Compound & Symmetry & Functional & First-shell ⟨d⟩ at the Hg site [Å] \\
\hline
Hg3ZnS3Te & Pm & r²SCAN & 2.590 \\
HgCd₄STe₄ & Cm & r²SCAN & 2.617 \\